Calculated properties

(11-20)-oriented Au2InSnSb2 surface in R3m, 4.8-Å-thick slab by DFT-PBE -> electron work function 4.24 eV
TiMoW2Ge8 in Pm by DFT-PBEsol -> crystal density 9.630 g/cm^3, average nearest-neighbor distance ⟨dNN⟩ 2.587 Å, a 6.379 Å, unit cell dimension b 3.419 Å, c-axis length 8.638 Å, conventional unit-cell parameter β 90.04 degrees
Mg2SiO4 in Fd-3m, neutral O vacancy, 28-atom cell, from the pure elements by DFT-PBEsol -> energy of formation 6.40 eV
silver (Ag) in Fm-3m, (110) slab, 8.5-Å-thick slab by DFT (LDA) -> electron work function 4.64 eV [observed: work function = 4.1 eV (single crystal, (110) face, recommended from several methods)]
(100)-oriented ordered KCl0.6Br0.4 surface in Immm, 6.7-Å-thick slab by DFT-PBE -> calculated direct band gap 4.292 eV
cerium nickel borocarbide (CeNi2B2C) in I4/mmm, (100) slab, 5.4-Å-thick slab by rev-vdW-DF2 -> density of states N(E) averaged over approximately EF ± 0.2 eV 1.289 states/eV per atom, spin polarization P close to the Fermi level 47.98 %, highest spin moment of any atom 0.819 μB
(100)-oriented Ca4AsSbO surface in I4mm, 11.4-Å-thick slab by DFT-PBE -> calculated E_gap 0.00 eV
2H-SiC in P63mc, (10-10) surface, 8.0 Å film, hydrogen-capped by HSE06@PBE -> ionization energy 5.61 eV